| Compound | System | Theory | Remark | Result |
|---|---|---|---|---|
| reaction RuCp2* → Ru(cyclo[CCHCHCHCH])(Cp)* + H* on Ru(0001) precovered with 5.0 O per nm² | slab area 1.59 × 10⁻¹⁴ cm² per cell | harmonic transition-state theory on rev-vdW-DF2 | this method missed its lab check on clean surfaces' barriers; may be too fast, as any rise to the separated fragments isn't counted | log10(kf/s⁻¹) at 200 °C 10.9; log10(kf/s⁻¹) at 300 °C 11.2; log10(kf/s⁻¹) at 400 °C 11.4 |
| reaction IrO(Cp)* → IrO* + (Cp)* on Ir(211) | - | harmonic transition-state theory on optB88-vdW//rev-vdW-DF2 | the same calculation in rev-vdW-DF2 missed its lab check on barriers; no saddle, as the path falls straight to the products | log10(kf/s⁻¹) at 200 °C 13.0; log10(kf/s⁻¹) at 300 °C 13.1; log10(kf/s⁻¹) at 400 °C 13.1; lg(k_rev/s⁻¹) at 300 °C, site-normalised, unit coverages 4.0 |
| elementary step CO₂* + * → CO* + O* on Mo₅Si₃(110) with Si termination | - | harmonic transition-state theory on r²SCAN+rVV10//rev-vdW-DF2 | the same calculation in rev-vdW-DF2 missed its lab check on barriers | log10(kf/s⁻¹) at 200 °C 7.5; log10(kf/s⁻¹) at 300 °C 8.5; log10(kf/s⁻¹) at 400 °C 9.3; lg(k_rev/s⁻¹) at 300 °C, site-normalised, unit coverages -5.1; log10 of the reaction probability per gas-surface collision at 300 °C -1.5 |
| breakdown of Al(CH₃)F already adsorbed on molybdenum (321) into AlF* and CH₃* | - | harmonic transition-state theory on RPBE//rev-vdW-DF2 | - | log10(kf/s⁻¹) at 200 °C 12.2; log10(kf/s⁻¹) at 300 °C 12.2; log10(kf/s⁻¹) at 400 °C 12.3; lg(k_rev/s⁻¹) at 300 °C, site-normalised, unit coverages 6.6 |
| the reaction Rh(acac)3* + H* → Rh(acac)2* + Hacac* on Rh(211) | Hacac: acetylacetone (enol), acac: acetylacetonate | harmonic transition-state theory on rev-vdW-DF2 | this method missed its lab check on barriers; the saddle is only one stage's, and another may be higher; DFT didn't follow the whole path | log10 k_fwd (s⁻¹ per site, unit coverages) at 200 °C -2.1; log10 k_fwd (s⁻¹ per site, unit coverages) at 300 °C 0.5; log10 k_fwd (s⁻¹ per site, unit coverages) at 400 °C 2.4; lg(k_rev/s⁻¹) at 300 °C, site-normalised, unit coverages -18.2 |
| breakdown of CH₃C(CH₃)(O)NC(CH₃)N already adsorbed on copper (111) into CH₃C(CH₃)O* and CH₃C(N)N* | - | harmonic transition-state theory on optB88-vdW//rev-vdW-DF2 | the same calculation in rev-vdW-DF2 missed its lab check on barriers | log10(kf/s⁻¹) at 200 °C 4.0; log10(kf/s⁻¹) at 300 °C 5.7; log10(kf/s⁻¹) at 400 °C 6.9; lg(k_rev/s⁻¹) at 300 °C, site-normalised, unit coverages 11.1 |
| splitting of CH₂CCH* into CH₂C* + CH* on the mixed aluminum/scandium-terminated Al₃Sc(111) surface | - | harmonic transition-state theory on r²SCAN+rVV10//rev-vdW-DF2 | the same calculation in rev-vdW-DF2 missed its lab check on barriers | log10(kf/s⁻¹) at 200 °C 3.4; log10(kf/s⁻¹) at 300 °C 5.2; log10(kf/s⁻¹) at 400 °C 6.4; lg(k_rev/s⁻¹) at 300 °C, site-normalised, unit coverages 5.8 |
| reaction CH₃CH* → CH₃* + CH* on Al-terminated γ-TiAl(110) | - | harmonic transition-state theory on r²SCAN+rVV10//rev-vdW-DF2 | the same calculation in rev-vdW-DF2 missed its lab check on barriers; the slab's lower magnetic state isn't used | log10(kf/s⁻¹) at 200 °C -1.6; log10(kf/s⁻¹) at 300 °C 1.0; log10(kf/s⁻¹) at 400 °C 2.9; lg(k_rev/s⁻¹) at 300 °C, site-normalised, unit coverages -1.2 |
| surface decomposition of CH₃CH₂C* to CH₃CHC* + H* on the Si termination of TiSi₂(111) in the C54 phase | - | harmonic transition-state theory on rev-vdW-DF2 | this method missed its lab check on barriers | log10(kf/s⁻¹) at 200 °C 7.1; log10(kf/s⁻¹) at 300 °C 8.1; log10(kf/s⁻¹) at 400 °C 8.7; lg(k_rev/s⁻¹) at 300 °C, site-normalised, unit coverages 8.7 |
| reaction Al(iPr-amd)Cl* → Al(iPr-amd)* + Cl* on Al-terminated θ-CuAl2(001) | iPr-amd: N,N'-diisopropylacetamidinate | harmonic transition-state theory on r²SCAN+rVV10//rev-vdW-DF2 | the same calculation in rev-vdW-DF2 missed its lab check on barriers | log10(kf/s⁻¹) at 200 °C 9.4; log10(kf/s⁻¹) at 300 °C 10.6; log10(kf/s⁻¹) at 400 °C 11.3; lg(k_rev/s⁻¹) at 300 °C, site-normalised, unit coverages 12.3 |
| the reaction cyclo[CH(SiH2)CHCHCHCH]* → cyclo[CH(SiH)CHCHCHCH]* + H* on Si-terminated hexagonal MoSi2(10-11) | - | harmonic transition-state theory on RPBE//rev-vdW-DF2 | - | log10(kf/s⁻¹) at 200 °C 13.0; log10(kf/s⁻¹) at 300 °C 13.1; log10(kf/s⁻¹) at 400 °C 13.1; lg(k_rev/s⁻¹) at 300 °C, site-normalised, unit coverages 7.5 |
| the reaction Al(C2H5)2* + RhCl(PF3)2* → Al(C2H5)2Cl* + Rh(PF3)2* on Al/Rh-terminated RhAl(110) | - | harmonic transition-state theory on RPBE//rev-vdW-DF2 | only an estimate, as no saddle converged | log10 k_fwd (s⁻¹ per site, unit coverages) at 200 °C 9.3; log10 k_fwd (s⁻¹ per site, unit coverages) at 300 °C 9.9; log10 k_fwd (s⁻¹ per site, unit coverages) at 400 °C 10.3; lg(k_rev/s⁻¹) at 300 °C, site-normalised, unit coverages 2.4 |